DFT results

formula, system, method, remark, result
stepped Cl-covered Si(001)-(2×1) with SB steps of the rebonded type, "reaction Ge2H6(g) + Cl* → GeH3* + GeH3Cl(g) (exchange with a surface group; the two bonds swap partners) at a surface Si atom that is rebonded to a step, surface supercell of 4.73 nm²", RPBE//r²SCAN+rVV10, not checked against measurements; other bonds change too; the product isn't quite the equation's, reverse reaction barrier relative to the adsorbed product state 0.69 eV
SiO2 on Si0.75Ge0.25(001) strained to Si, "Si dangling bond (backed by two Si and one Ge, a centre of the Pb family) near the interface, 0.9 Å into the Si0.75Ge0.25 from interface 1, total charge +1, reaction: Si-H + H in a bond of the channel → bare Si + H2", HSE06, one path at one site in one model; this method missed its lab check, ETS − EFS 0.61 eV
α-cristobalite SiO₂(101) with 4.9 single Si-OH groups per nm², "reaction O-Hf(C5H5)(NMe2)2* + NH3 → O-Hf(C5H5)(NH2)(NMe2)* + HNMe2 (co-reactant's ligand exchange; following O-H* + HfCp(NMe2)3 → O-Hf(C5H5)(NMe2)2* + HNMe2; the grafted Hf is bonded to one O of the surface), surface supercell of 1.63 nm²", ωB97M-V//r²SCAN+rVV10, r2SCAN+rVV10 missed its lab check on barriers; a higher saddle may lie on the way; a lower path may exist; other bonds change too, reverse reaction barrier relative to the adsorbed product state 0.95 eV